First-principles data

According to HSE06 on r2SCAN geometries, the 105 O atoms in amorphous mixed oxide of indium, gallium and zinc in the atomic proportions 10:1:1 (defect-free, quenched sample 7) (remark: such values missed their lab check; a learned potential made the glass) has a mean absolute ¹⁷O NQCC (C_Q) over all O nuclei of 3.30 MHz, an average magnitude of C_Q(¹⁷O) for the 42 O atoms bonded to 3 metals of 4.61 MHz and an average magnitude of C_Q(¹⁷O) for the 62 O atoms bonded to 4 metals of 2.44 MHz.